Simulation summary

With harmonic transition-state theory on r2SCAN+rVV10//rev-vdW-DF2, we obtain for SiH3Cl* → SiH3* + Cl* over RuSi(110) in the CsCl structure type, Ru/Si-terminated, carrying 6.2 CO/nm² (simulation cell of 0.97 nm² in the surface plane) (remark: the same calculation in rev-vdW-DF2 missed its lab check on clean surfaces' barriers; the surface itself rearranges) a log10 kb (s⁻¹ per site, unit coverages) at 300 °C of 4.7.

With ωB97X-D3(BJ), we obtain for the reactant complex of the gas-phase addition Mo((CH3)3CN)2(N(CH3)2)2 + BH3 → MoH(BH2NC(CH3)3)((CH3)3CN)(N(CH3)2)2 (singlet) a B-H bond length (bond that breaks during the reaction) of 1.29 angstrom, a B–H Mayer BO (bond cleaved in the reaction) of 0.66, a d(Mo–H) for the bond formed by the reaction of 1.94 angstrom, a Mayer bond order of the new Mo–H bond made by the reaction of 0.28, a d(B–N) for the bond formed by the reaction of 3.32 angstrom and a Mayer bond order of the new B–N bond made by the reaction of 0.00.

With DFT (r2SCAN), we obtain for the recoil ejection of ZnF from the surface of HF-modified (3.4 nm⁻²) reconstructed a-InGaZnO4 surface with OH (outward kick normal to the surface on all of ZnF including shared ligands, 3 Zn-O and 1 F-Zn bonds to the surface, Zn 1.29 Å below the highest atom, A = 1.16 nm², T = 0 K) (remark: a learned potential made the glass) a pre-kick mean Zn-O bond length to the surface of 1.95 angstrom, a bond length d_F–Zn to the substrate before the impulse of 2.14 angstrom, a d_Zn–F (intragroup, before kick) of 1.94 angstrom, an initial net Bader charge of the group of 0.57 e, a pre-recoil Bader charge QB of the Zn that receives the kick of 1.34 e and a mean Bader charge ⟨q_O⟩ of its bonding partners before the recoil of -1.30 e.

With DD-PBE0 on HSE06 geometries, we obtain for C replacing O complexed with Ti replacing Hf in o-hafnia (Pca2_1, #29) (charge +1, spin 1/2, on the O site with 3 Hf at a mean 2.10 Å, about C1 symmetry, nucleus: Ti with 6 O at 1.92 to 2.20 Å and 1 C at 1.94 Å, part of the defect, 1.94 Å from the atom with the most spin) (remark: transition-metal guests' couplings missed their lab check; this charge is never the stable one; much of the isotropic part may be the PAW potential's error; the electron may be partly the host's own; the orbital term is left out, and may be large) an A_iso(⁴⁷Ti) of 5.36 MHz.

Calculations on CH3CH2I adsorbed on Ru(0001) with an I precoverage of 4.9 nm⁻² (simulation cell of 1.02 nm² in the surface plane) with rev-vdW-DF2 (remark: this method missed its lab check on clean surfaces) yield a binding energy to the surface (negative if bound) of -0.72 eV and an E_ads − E_ads(clean surface), positive if weaker of 0.71 eV.

With ωB97M-V/C-PCM//B3LYP-D4, we obtain for F⁻-induced Si–Si bond scission in the silicon model cluster SiF3–SiH2OH in water (3 additional explicit water molecules, 1 M etchant, associative mechanism) (remark: this method missed its lab check) a Gibbs energy of activation at 25 °C taken as the largest increase from the reactants or any preceding minimum of 77.3 kJ/mol and a log10 of the Eyring rate constant per bond (s⁻¹) at 25 °C and 1 M etchant of -0.8.

Calculations on bromine trapped by the silicon vacancy in CoSi (cobalt monosilicide) (P2_13, #198) (Br coordination: 7 Co + 6 Si) with DFT (r2SCAN) yield a QTAIM atomic charge q(Br) of -0.34 e and a QTAIM atomic basin volume of Br of 14.2 Å3.

With ωB97M-V//ωB97X-D3(BJ), we obtain for the gas-phase reaction Hf(CH3O)(MeCp)2(CH3) + cyclo[NHSiH2NHSiH2] → Hf(NHSiH2NHSiH2(cyclo[C(CH3)CHCHCHCH]))(CH3O)(MeCp)(CH3) (second reactant: a molecular model of a silazane ring of two Si; surface modeled: silicon nitride) (remark: another of the model's groups binds in the highest saddle, which may lie too low) a κ_Eck at 100 °C for the highest-lying TS of 1, a κ_Eck at 200 °C for the highest-lying TS of 1, a κ_Eck at 300 °C for the highest-lying TS of 1 and a κ_Eck at 400 °C for the highest-lying TS of 1.

Calculations on a gain peak (mostly the Si-H stretch of SiH bonded to four Mo) in the infrared difference spectrum (after less before, reacting groups only, field normal to the surface, 20 cm-1 line width) of the step SiH3* → SiH2* + H* (earlier: SiH4 dissociates at its bond to H) on bare Mo(110) (1.1 nm² cell) with r2SCAN+rVV10 (remark: such values missed their lab check in r2SCAN+rVV10; the product may have lower forms) yield a harmonic frequency of 2180 cm-1.

With DFT (r2SCAN), we obtain for an O atom (bonded to 3 Ga at 1.85 to 2.10 Å) in amorphous In-Ga oxide (In:Ga = 1:2) (defect-free, quenched sample 7) (remark: such values missed their lab check; a learned potential made the glass) a ¹⁷O quadrupolar coupling constant C_Q of 4.76 MHz and a quadrupole asymmetry parameter η of 0.47.

Calculations on the gas-phase ion-pair formation e⁻ + Hf(NHtBu)(OMe)3 → Hf(OMe)3⁻ + NHtBu⁺ (rearranged) + e⁻ with PBE0-D3(BJ)//ωB97X-D3(BJ) (remark: not checked against measurements) yield a thermochemical reaction threshold ΔE(0 K) of 8.81 eV.

Calculations on Si–N bond cleavage in SiF3-N(SiH3)2 (silicon nitride cluster model) via acid hydrolysis with aqueous H3O⁺ (2 additional explicit water molecules, 1 M etchant, associative mechanism) with r2SCAN-D4/SMD//B3LYP-D4 (remark: this method missed its lab check) yield a Gibbs free energy of association of the separated reactants into the reactant complex at 25 °C of 34.8 kJ/mol, a relative Gibbs energy of TS1 (Si-O formation, 25 °C, separated reactants taken as zero) of 64.7 kJ/mol, a ΔG of the first intermediate (adduct) vs. separated reactants at 25 °C of 62.2 kJ/mol, a G(TS2) − G(separated reactants) for H transfer at 25 °C of 68.7 kJ/mol, a relative Gibbs energy of the adduct INT2 (25 °C, separated reactants as zero) of 37.6 kJ/mol and a Gibbs free energy of the third intermediate (adduct) relative to the separated reactants at 25 °C of 32.2 kJ/mol.

With RPBE, we obtain for an Ag substitutional in Co (cobalt) (Fm-3m, #225) (remark: this method missed its lab check) a relaxation volume of 7.1 Å3, a formation energy sensitivity to equibiaxial tensile strain in the (111) plane, ∂E_form/∂ε of -122 meV/% and a ∂E_form/∂ε for [100] uniaxial loading with free lateral relaxation, tensile strain positive of -23 meV/%.

Calculations on an anatase cell of 16 TiO2 units with 1 La and 1 Sb occupying Ti positions (most stable arrangement identified, cell fully relaxed at 0 GPa) with DFT-LDA (remark: the same calculation in r2SCAN+rVV10 missed its lab check; the rutile cell is partly reconstructed; the rutile cell can't hold a distortion that may lower it; these methods wrongly put other TiO2 phases below rutile) yield an energy difference ΔE relative to the rutile structure of -7.2 meV per formula unit.

Calculations on the gas-phase abstraction Ti(N(CH3)2)2Cl2 + CH3 → Ti(CH3NCH2)(N(CH3)2)Cl2 + CH4 with PW6B95-D3(BJ)//ωB97X-D3(BJ) (remark: the same calculation in ωB97M-V missed its lab check on transition metals' reaction enthalpies) yield a ΔH of reaction at 298 K of -122.6 kJ/mol.

Calculations on the C interstitial in InP (indium phosphide) (charge state +2) with r2SCAN + T-matrix (remark: not checked against measurements; the defect's scattering is probably a little low; a charged defect's resonance can depend on the cell's size) yield a lowest frequency of resonant phonon scattering, identified from phase shifts, sharp or broad of 1.2 THz.